Q: What does r²SCAN give for Ca3ZnAl3 (No. 12)?
A: The spectral reflectance R(λ) at 450 nm is 53 %, the spectral reflectance R(λ) at 550 nm is 57 %, the spectral reflectance R(λ) at 633 nm is 62 % and the spectral reflectance R(λ) at 650 nm is 62 %.

Task: estimate the r²SCAN result for CuAl2Cr3Se8 (No. 160).
Answer: critical temperature for antiferromagnetic order 83 K, mean-field ordering temperature 185 K, Weiss temperature 135 K, magnon bandwidth 52 meV, spin-wave velocity along the fastest direction 4.0 km/s and lowest spin-wave speed c_min 3.0 km/s